Calculated properties

DFT (LDA) predicts that Ba2SrS3 [P-3m1] has a mean electron effective mass of 0.43 electron masses.

DFT (r2SCAN) gives the (110) surface of NpO2 [Fm-3m] (3.8 Å film) an electron affinity of 3.42 eV.

DFT-PBEsol predicts that In(001) surface [P4_132] (8.1 Å slab) (remark: doubtful) has a density of states within about 0.2 eV of the Fermi level of 0.428 states/eV per atom.

rVV10 predicts that TiPt3CuAg [Pm] has a density of states within about 0.4 eV of the Fermi level of 0.442 states/eV per atom.

r2SCAN-L gives Bi substituting for Pb (site 1 of 6) in Pb6SSe3Te2 [Pmm2] (1 in 24) (remark: doubtful: it includes the strain energy of another functional's geometry) a substitution energy of 0.92 eV.

vdW-DF2 predicts that Cu1 Sc3(001) surface [Pnma] (9.0 Å slab) (remark: doubtful: it includes the strain energy of another functional's geometry) has a surface energy of 1.30 J/m².

hybrid DFT (HSE06) gives Ru on the As site (6-fold site) in As2 Se3 [C2/m] (1/12 substitution) (remark: doubtful) a calculated widest gap near the Fermi level of 0.700 eV, a calculated gap between filled and empty levels of 0.700 eV, a net spin moment of the cell of 1 μB and a largest spin moment on one atom of 0.677 μB. In the lab, undoped As2 Se3 (phase not stated) shows an optical gap of 1.78 eV (single crystal, 298 K, photon energy where absorption coefficient is 100 cm-1).

DFT-PBEsol gives Ge4 Pd1 Pt2(11-20) surface [R-3m] (6.0 Å slab) a surface energy of 1.05 J/m².

MACE-MPA-0 (machine-learned potential) gives a neutral S vacancy (site 3 of 4) in Pb1 S2 Sn1 [C2/m] (pure-element reservoirs, 48-atom supercell) a formation energy of 1.32 eV.

HISS predicts that Cd3 Hg2 S4 Te1(100) surface [Imm2] (8.5 Å slab) has an electron affinity of 4.19 eV.

r2SCAN+D3(BJ) predicts that a 2D sheet of Hf1 Se1 Te1 [P-3m1] (3-layer-thick film) has an ionization potential of 4.92 eV.

DFT (r2SCAN) gives Pt7 Ti1 [I4/mmm] a volume of 15.2 Å³ per atom.

PBEsol+D3(BJ) gives Au3 In1 Sn1(001) surface [Pmmn] (9.8 Å slab) (remark: doubtful: it includes the strain energy of another functional's geometry) a surface energy of 1.42 J/m².

TASK predicts that the (101) surface of Y2ScIn2 [P4/mbm] (7.6 Å film) has a density of states within about 0.2 eV of the Fermi level of 0.651 states/eV per atom.

SevenNet-0 (machine-learned potential) predicts that C1 Hf1 Si1 Zr1(110) surface [P4/mmm] (7.5 Å slab) has a surface energy of 0.99 J/m².

DFT (r2SCAN) gives Al1 B4 Mg1(11-20) surface [P6/mmm] (6.1 Å slab) a mean distance to the nearest neighbour of 1.900 Å, a distance between the film's outermost nuclei of 4.829 Å and a shortest distance between two atoms of 1.616 Å.